DFT results

When La12AlSi5 (Immm) is calculated with r2SCAN meta-GGA, the absorption of a small sphere in water (400 to 700 nm) is 17 μm²/μm³ and the absorption of a small sphere in water (700 to 1350 nm) is 4.7 μm²/μm³. When Hf2Zr3Al (Pmc21) is calculated with r2SCAN meta-GGA, the absorption of a small sphere in water (400 to 700 nm) is 13 μm²/μm³ and the absorption of a small sphere in water (700 to 1350 nm) is 3.7 μm²/μm³. We ran r2SCAN meta-GGA on TaRu6In5 (Cmmm) and found that its absorption of a small sphere in water (400 to 700 nm) is 11 μm²/μm³ and its absorption of a small sphere in water (700 to 1350 nm) is 8.0 μm²/μm³. When PdSc6S4 (Cmcm) is calculated with r2SCAN meta-GGA, the absorption of a small sphere in water (400 to 700 nm) is 31 μm²/μm³ and the absorption of a small sphere in water (700 to 1350 nm) is 6.7 μm²/μm³. We ran r2SCAN meta-GGA on Y2NiAl4Ge2 (I4/mmm) and found that its absorption of a small sphere in water (400 to 700 nm) is 11 μm²/μm³ and its absorption of a small sphere in water (700 to 1350 nm) is 5.3 μm²/μm³. We ran r2SCAN meta-GGA on Lu3Ir2Ge3 (Cmcm) and found that its absorption of a small sphere in water (400 to 700 nm) is 14 μm²/μm³ and its absorption of a small sphere in water (700 to 1350 nm) is 6.3 μm²/μm³. We ran r2SCAN meta-GGA on La3Rh9GeB2 (P-3m1) and found that its absorption of a small sphere in water (400 to 700 nm) is 13 μm²/μm³ and its absorption of a small sphere in water (700 to 1350 nm) is 2.8 μm²/μm³. When Mg6AlBi (Amm2) is calculated with r2SCAN meta-GGA, the absorption of a small sphere in water (400 to 700 nm) is 6.9 μm²/μm³ and the absorption of a small sphere in water (700 to 1350 nm) is 2.0 μm²/μm³.